{"formula": "marokite (CaMn2O4)", "xc": "r²SCAN+U", "phonon mean free path at 50% cumulative lattice thermal conductivity at room temperature (BTE, r2SCAN+U) [nm]": 23.7, "four-phonon scattering fraction for heat-carrying modes at room temperature from the Boltzmann transport equation with r2SCAN+U [%]": 11.1}
{"formula": "RhZn", "sg": "Pm-3m", "xc": "r2SCAN", "cell volume per atom [Å³/atom]": 13.3}
{"formula": "Cu2ZnIn2Se5", "sg": "Cm", "xc": "HSE06", "ω_max(Γ) in HSE06 without LO-TO splitting [cm^-1]": 235, "maximum IR mode intensity calculated with HSE06 [km/mol per formula unit]": 214, "HSE06 total integrated infrared absorption intensity per unit volume [km/mol per Å³]": 6.09, "HSE06-calculated ratio of the strongest infrared line's strength to the summed strength of all lines [%]": 14, "ν (strongest IR line, HSE06) [cm^-1]": 218}
{"formula": "orthorhombic Bi2SiO5", "sg": "Cmc2_1", "xc": "r2SCAN", "enthalpy of formation [eV/atom]": -1.99}
{"formula": "HfZrPt6", "sg": "P6_3/mmc", "xc": "r2SCAN", "cell volume per atom [Å³/atom]": 16.2}
{"formula": "Y2InGa2(3 1 0) surface", "sg": "P4/mbm", "xc": "r2SCAN", "surface energy [J/m^2]": 1.20}
{"formula": "η-TiNi3(0001) surface", "sg": "P6_3/mmc", "case": "treated as non-magnetic", "xc": "r2SCAN", "surface energy [J/m^2]": 2.43}
{"formula": "Dy5Co2Au", "sg": "I4/mcm", "xc": "r²SCAN+DMFT at 600 K with a fixed double counting", "sensitivity of the electrical resistivity to a factor-of-ten decrease in the assumed scattering rate [%]": 86}
{"formula": "Hf4N3", "sg": "C2/m", "xc": "r2SCAN", "enthalpy of formation [eV/atom]": -1.65}
{"formula": "AlTe", "sg": "P6_3/mmc", "xc": "Boltzmann equation in r²SCAN+rVV10", "r2SCAN BTE coherent share of κ_lat at room temperature [%]": 0.27, "lattice thermal conductivity anisotropy ratio κ_max/κ_min at room temperature (BTE, r2SCAN)": 13.74, "minimum principal component of κph(300 K) from the BTE at the r²SCAN level [W/m-K]": 1.75, "mean fractional phonon linewidth at room temperature from r²SCAN Boltzmann transport calculations [%]": 0.51, "r2SCAN BTE lattice thermal conductivity at room temperature, averaged over x, y and z [W/m-K]": 16.65}
{"formula": "NaZnAl", "sg": "Pnma", "xc": "PBEsol", "compression modulus [GPa]": 42}
{"formula": "CsTmS2", "sg": "R-3m", "xc": "rev-vdW-DF2", "theoretical density [g/cm³]": 5.48, "ΔE vs. competing phases [meV/atom]": -89}